DFT results

Crystal & Case & Theory & IAO charge on Cr [e] & Mean intrinsic atomic orbital charge per glycinate ligand [e] & IAO group charge averaged over the water ligands [e] & Most positive IAO partial charge among the hydrogen atoms [e] & Spin population at the Cr center \\
\hline
[Cr(C$_2$H$_4$NO$_2$)$_2$(H$_2$O)$_2$]+ (solvent: water) & octahedral, quartet, ligand bound by 2 amine N and 2 carboxyl O; ligand, in any protonation state: glycinate & ωB97M-V/SMD//B3LYP-D4 with no outer waters & 1.49 & -0.43 & 0.18 & 0.448 & 2.98 \\